Computed values

| compound | symmetry | functional | vibrational Helmholtz free energy at 50 K [meV/atom] | vibrational Helmholtz free energy at 100 K [meV/atom] | vibrational Helmholtz free energy at 200 K [meV/atom] | vibrational Helmholtz free energy at 298 K [meV/atom] | vibrational Helmholtz free energy at 600 K [meV/atom] | vibrational Helmholtz free energy at 1000 K [meV/atom] |
|---|---|---|---|---|---|---|---|---|
| tetragonal LaYCu2O2S2 | P4mm | r²SCAN | 40 | 37 | 19 | -8 | -132 | -355 |
| trigonal CsFe3(SeO3)2F6 | P-3m1 | r2SCAN+U | 58 | 55 | 42 | 21 | -81 | -272 |
| NbFeRuAl | F-43m | r²SCAN | 45 | 43 | 33 | 12 | -91 | -286 |
| monoclinic In2Se3 | Cc | r2SCAN+rVV10 | 23 | 17 | -10 | -47 | -206 | -477 |
| SbO2 | Pna21 | r²SCAN | 67 | 66 | 56 | 40 | -47 | -217 |
| C6H8CdCl2N2 | P21/m | r2SCAN+rVV10 | 201 | 199 | 191 | 180 | 124 | 10 |
| tetragonal Sr2CuGaO3S | P4/nmm | r²SCAN | 46 | 44 | 30 | 6 | -106 | -312 |
| monoclinic YInS3 | P2_1/m | r2SCAN+rVV10 | 35 | 30 | 11 | -18 | -149 | -383 |
| AgIn5Se4S4 | P-42m | r2SCAN+rVV10 | 28 | 22 | -1 | -35 | -184 | -439 |
| orthorhombic HfNiSi | Pnma | r²SCAN | 42 | 39 | 25 | 2 | -112 | -322 |
| monoclinic MnP2O6 | C2/c | r2SCAN+U | 95 | 93 | 85 | 71 | -4 | -153 |
| trigonal CdAlIO6 | P-31c | r²SCAN | 78 | 76 | 69 | 55 | -21 | -176 |
| ZnNiF4 | Cmmm | r2SCAN+U | 51 | 49 | 38 | 18 | -81 | -271 |
| orthorhombic LiVPO4 | Cmcm | r2SCAN+U | 89 | 89 | 83 | 71 | 3 | -139 |
| monoclinic NiCo2SiO4 | Cm | r2SCAN+U | 70 | 68 | 58 | 41 | -47 | -219 |
| Tb2Ru2O7 pyrochlore | - | r²SCAN | 64 | 63 | 53 | 37 | -51 | -223 |
| orthorhombic AgMgF3 | Pnma | r²SCAN | 46 | 42 | 28 | 3 | -111 | -320 |
| hexagonal ErPdTl | P-62m | r²SCAN | 16 | 8 | -24 | -67 | -245 | -540 |
| FeRuP4 | P2/m | r²SCAN | 59 | 59 | 52 | 37 | -46 | -213 |
| orthorhombic Dy(SeO3)Cl | Pnma | r²SCAN | 56 | 53 | 38 | 14 | -96 | -298 |
| orthorhombic BaSrGe | Pnma | r²SCAN | 15 | 7 | -26 | -70 | -251 | -550 |
| Rb2In2As2O | C2/m | r2SCAN+rVV10 | 25 | 19 | -6 | -43 | -198 | -463 |
| monoclinic BiCuO3 | P2_1/c | r²SCAN | 60 | 57 | 45 | 25 | -74 | -261 |
| rhombohedral Ni2FeTaO6 | R3 | r2SCAN+U | 66 | 65 | 57 | 42 | -41 | -206 |
| rhombohedral YBr3 | R-3 | r2SCAN+rVV10 | 19 | 11 | -18 | -60 | -230 | -517 |
| orthorhombic Ca2NbO3N | Cmc2_1 | r²SCAN | 65 | 63 | 55 | 39 | -46 | -215 |
| tetragonal Cs3MnH5 | I4/mcm | r²SCAN | 76 | 71 | 51 | 23 | -95 | -304 |
| tetragonal Ca2Bi | I4/mmm | r2SCAN+rVV10 | 21 | 15 | -11 | -49 | -209 | -481 |
| orthorhombic CsGdHgSe3 | Cmcm | r2SCAN+rVV10 | 17 | 9 | -22 | -65 | -241 | -535 |
| Pt3Ga7 | Im-3m | r²SCAN | 24 | 19 | -4 | -39 | -189 | -447 |
| trigonal SrBi2O6 | P-31m | r²SCAN | 58 | 55 | 43 | 23 | -77 | -266 |
| orthorhombic BiMnSe2Br | Pnma | r2SCAN+rVV10 | 20 | 13 | -14 | -54 | -218 | -496 |